Calculated properties

PBEsol on r²SCAN geometries gives an Ba atom inserted into amorphous Al₂O₃ (charge q = +2, average of all cells) (remark: not checked against measurements; a learned potential made the glass; a lower path may be missing) an overall barrier to travel 10 Å from the most stable position of 5.19 eV. HSE06 on r²SCAN geometries predicts that an extra Al atom in borophosphosilicate glass with three B and two P to 14 Si (charge +1, mean over cells) (remark: not checked against measurements; the glass is a bond-switching model) has an overall barrier to travel 10 Å from the most stable position of 4.92 eV. r²SCAN+rVV10 on r²SCAN geometries predicts that an Cu atom inserted into amorphous SrTiO₃ (charge q = +1, average of all cells) (remark: not checked against measurements; a learned potential made the glass) has an overall barrier to travel 10 Å from the most stable position of 1.45 eV. HSE06 on r²SCAN geometries predicts that an Al atom inserted into amorphous Na₂Si₂O₅ (charge q = +3, average of all cells) (remark: not checked against measurements; a learned potential made the glass; a lower path may be missing) has an overall barrier to travel 10 Å from the most stable position of 3.81 eV. r²SCAN+rVV10 on r²SCAN geometries gives an extra Ru atom in organosilicate glass (SiCOH) with one methyl group to each Si (charge 0, mean over cells) (remark: not checked against measurements; the glass is a bond-switching model; a saddle is unconfirmed; a lower path may be missing; an electronic state is unsure) an overall barrier to travel 10 Å from the most stable position of 3.31 eV. DFT-r2SCAN gives an Co atom inserted into amorphous TiO₂ (charge q = +3, average of all cells) (remark: not checked against measurements; a learned potential made the glass; an electronic state is unsure) an overall barrier to travel 10 Å from the most stable position of 2.09 eV. DFT-r2SCAN gives an Cu atom inserted into amorphous WO₃ (charge q = +2, average of all cells) (remark: not checked against measurements; a learned potential made the glass; a lower path may be missing) an overall barrier to travel 10 Å from the most stable position of 1.94 eV. PBEsol on r²SCAN geometries gives an extra Rh atom in hydrogenated amorphous silicon nitride (SiN:H) with 20% H (charge 0, mean over cells) (remark: not checked against measurements; the glass is a bond-switching model; the guest binds to a flaw of the glass in some cells) an overall barrier to travel 10 Å from the most stable position of 2.46 eV. PBEsol on r²SCAN geometries predicts that an Al atom inserted into amorphous Y₂Si₂O₇ (charge q = +3, average of all cells) (remark: not checked against measurements; a learned potential made the glass; a lower path may be missing) has an overall barrier to travel 10 Å from the most stable position of 4.17 eV. r²SCAN+rVV10 on r²SCAN geometries predicts that an Al atom inserted into amorphous La₂O₃ (charge q = +3, average of all cells) (remark: not checked against measurements; a learned potential made the glass; may be too low, as a lower state was found; a lower path may be missing) has an overall barrier to travel 10 Å from the most stable position of 5.84 eV. HSE06 on r²SCAN geometries gives an interstitial Mo atom in organosilicate glass (SiCOH) with a single methyl group per Si (charge q = 0, average of all cells) (remark: not checked against measurements; the glass is a bond-switching model; charge or spin leaves the guest in some cells; an electronic state is unsure; a lower path may be missing) an overall barrier to travel 10 Å from the most stable position of 2.92 eV. r²SCAN+rVV10 on r²SCAN geometries gives an Ru atom inserted into amorphous Y₂Si₂O₇ (charge q = +2, average of all cells) (remark: not checked against measurements; a learned potential made the glass) an overall barrier to travel 10 Å from the most stable position of 3.38 eV. DD-PBE0 on r²SCAN geometries gives an extra Co atom in borosilicate glass with four B to 15 Si (charge +1, mean over cells) (remark: not checked against measurements; the glass is a bond-switching model) an overall barrier to travel 10 Å from the most stable position of 0.73 eV. HSE06 on r²SCAN geometries predicts that a single Mg impurity atom in a bond-switched amorphous SiO₂ network at ordinary density (charge q = +2, average of all cells) (remark: not checked against measurements; the glass is a bond-switching model) has an overall barrier to travel 10 Å from the most stable position of 1.18 eV. PBEsol on r²SCAN geometries gives an extra Al atom in amorphous MgAl2O4 (charge +3, mean over cells) (remark: not checked against measurements; a learned potential made the glass; a lower path may be missing) an overall barrier to travel 10 Å from the most stable position of 3.33 eV. DD-PBE0 on r²SCAN geometries predicts that an extra Li atom in amorphous In2O3 (charge +1, mean over cells) (remark: not checked against measurements; a learned potential made the glass) has an overall barrier to travel 10 Å from the most stable position of 1.40 eV. DD-PBE0 on r²SCAN geometries predicts that a single interstitial Li atom in a-SiBCN:H with 8% H (charge q = +1, average of all cells) (remark: not checked against measurements; the glass is a bond-switching model; the guest binds to a flaw of the glass in some cells) has an overall barrier to travel 10 Å from the most stable position of 1.24 eV. DD-PBE0 on r²SCAN geometries gives an Pb atom inserted into amorphous InGaZnO₄ (charge q = +2, average of all cells) (remark: not checked against measurements; a learned potential made the glass; a lower path may be missing) an overall barrier to travel 10 Å from the most stable position of 2.95 eV. HSE06 on r²SCAN geometries gives an Al atom inserted into amorphous Si₄O₅N₂ (charge q = 0, average of all cells) (remark: not checked against measurements; a learned potential made the glass; charge or spin leaves the guest in some cells; a lower path may be missing) an overall barrier to travel 10 Å from the most stable position of 3.61 eV. DFT-r2SCAN predicts that an extra Ru atom in amorphous HfSiO4 (charge +2, mean over cells) (remark: not checked against measurements; a learned potential made the glass) has an overall barrier to travel 10 Å from the most stable position of 1.98 eV. DD-PBE0 on r²SCAN geometries predicts that an Mo atom inserted into amorphous Zr₂Al₂O₇ (charge q = +3, average of all cells) (remark: not checked against measurements; a learned potential made the glass; a lower path may be missing; a saddle is unconfirmed) has an overall barrier to travel 10 Å from the most stable position of 5.89 eV. PBEsol on r²SCAN geometries predicts that an Al atom inserted into amorphous HfSiO₄ (charge q = +3, average of all cells) (remark: not checked against measurements; a learned potential made the glass) has an overall barrier to travel 10 Å from the most stable position of 3.02 eV. HSE06 on r²SCAN geometries predicts that a single Ru impurity in phosphosilicate glass at 1 P : 8 Si (charge q = 0, average of all cells) (remark: not checked against measurements; the glass is a bond-switching model) has an overall barrier to travel 10 Å from the most stable position of 1.91 eV. DD-PBE0 on r²SCAN geometries gives an In atom inserted into amorphous Ta₂O₅ (charge q = +3, average of all cells) (remark: not checked against measurements; a learned potential made the glass) an overall barrier to travel 10 Å from the most stable position of 2.11 eV. r²SCAN+rVV10 on r²SCAN geometries gives an extra Cs atom in OSG (SiCOH) in which one quarter of the bridges are CH₂ (charge q = +1, average of all cells) (remark: not checked against measurements; the glass is a bond-switching model; a lower path may be missing) an overall barrier to travel 10 Å from the most stable position of 1.45 eV. HSE06 on r²SCAN geometries gives a single interstitial Mo atom in a-SiBCN:H with 8% H (charge q = 0, average of all cells) (remark: not checked against measurements; the glass is a bond-switching model; an electronic state is unsure; the guest binds to a flaw of the glass in some cells; a lower path may be missing) an overall barrier to travel 10 Å from the most stable position of 4.87 eV. PBEsol on r²SCAN geometries gives a single Na impurity in organosilicate low-k glass (SiCOH) with one methyl group for each three Si (charge q = +1, average of all cells) (remark: not checked against measurements; the glass is a bond-switching model) an overall barrier to travel 10 Å from the most stable position of 0.58 eV. HSE06 on r²SCAN geometries predicts that an extra Al atom in OSG (SiCOH) in which one quarter of the bridges are CH₂ (charge q = 0, average of all cells) (remark: not checked against measurements; the glass is a bond-switching model) has an overall barrier to travel 10 Å from the most stable position of 2.31 eV. HSE06 on r²SCAN geometries gives an Al atom inserted into amorphous AlN (charge q = +3, average of all cells) (remark: not checked against measurements; a learned potential made the glass; a lower path may be missing) an overall barrier to travel 10 Å from the most stable position of 3.67 eV. DFT-r2SCAN gives an extra Bi atom in OSG (SiCOH) in which one quarter of the bridges are CH₂ (charge q = 0, average of all cells) (remark: not checked against measurements; the glass is a bond-switching model; charge or spin leaves the guest in some cells; a saddle is unconfirmed) an overall barrier to travel 10 Å from the most stable position of 1.74 eV. DD-PBE0 on r²SCAN geometries predicts that the Mg interstitial defect in hydrogenated amorphous silicon nitride with excess Si (SiN:H, 13 at.% H) (charge q = 0, average of all cells) (remark: not checked against measurements; the glass is a bond-switching model; a lower path may be missing) has an overall barrier to travel 10 Å from the most stable position of 2.99 eV. DFT-r2SCAN gives an Zn atom inserted into amorphous Al₃O₃N (charge q = +2, average of all cells) (remark: not checked against measurements; a learned potential made the glass; a lower path may be missing) an overall barrier to travel 10 Å from the most stable position of 2.70 eV.